compound  symmetry  system  functional  remark  result
W3MoS4Se4  P1  neutral Se interstitial, 24-atom cell, from the pure elements  rev-vdW-DF2  doubtful: it includes the strain energy of another functional's geometry  ΔE_f 3.98 eV
TiGeSi  C2/c  (001) surface, 10.8 Å film  DFT-PBEsol  -  mean NN distance 2.546 Å; extent of the slab's atomic coordinates along the surface normal 8.996 Å; min. internuclear distance 2.469 Å
tetragonal Si5C  I-4m2, No. 119  -  PBE+D3  -  average DOS within approximately ±0.2 eV of the Fermi level 0.051 states/eV per atom
monoclinic AlInScBP4  Cm, No. 8  -  DFT-PBEsol  -  Voigt–Reuss–Hill shear modulus 35.11 GPa; Young's modulus E in the Hill approximation 91.58 GPa; highest phonon frequency at q = 0 for the cell used in the calculation 646.0 cm-1; Voigt-Reuss-Hill Poisson ratio ν_VRH 0.304; speed of sound (longitudinal, polycrystalline) 5.812 km s⁻¹; polycrystalline transverse sound velocity 3.084 km s⁻¹